Calculated properties

* Cd₃Mg₂S₅ (space group No. 166), +2% biaxial strain parallel to (101̄0): DFT-PBEsol calculated smallest valence-to-conduction band gap at the same k-point 1.217 eV